Simulation summary

Rb₂Al₂H₃ (C2/m, monoclinic), gap: HSE06, wavelength: 589, thickness: 500 | r2SCAN with independent particles and HSE06's gap | ε_∞ (IPA) 5.95
SrTiF₅ (C2/c, monoclinic), gap: HSE06, wavelength: 589, thickness: 500 | r2SCAN with independent particles and HSE06's gap | ε_∞ (IPA) 2.04